Simulation summary

| Crystal | Space group | Case | Functional | Remark | Result |
|---|---|---|---|---|---|
| Ru2Al3 intermetallic | I4/mmm, #139 | Ni impurity, rich limits set by the pure elements or spontaneous vacancies, ignoring other compounds | RPBE on r²SCAN geometries | the same calculation in r2SCAN missed its lab check; this route is in doubt | equilibrium activation energy for diffusion by the Ru vacancy mechanism, relative to its most stable site (Ru-rich limit) 5.16 eV; activation energy for Al-vacancy-mediated diffusion at equilibrium under Ru-rich conditions, referenced to the most stable site 2.60 eV; activation energy for Ru-vacancy-mediated diffusion at equilibrium under Al-rich conditions, referenced to the most stable site 3.48 eV; equilibrium activation energy for diffusion by the Al vacancy mechanism, relative to its most stable site (Al-rich limit) 6.53 eV |
| RuTi intermetallic | Pm-3m, #221 | Au impurity, rich limits set by the pure elements or spontaneous vacancies, ignoring other compounds | PBEsol on r²SCAN geometries | the same calculation in r2SCAN missed its lab check; this route is in doubt | equilibrium activation energy for diffusion by the Ru vacancy mechanism, relative to its most stable site (Ru-rich limit) 7.28 eV; activation energy for Ru-vacancy-mediated diffusion at equilibrium under Ti-rich conditions, referenced to the most stable site 5.00 eV |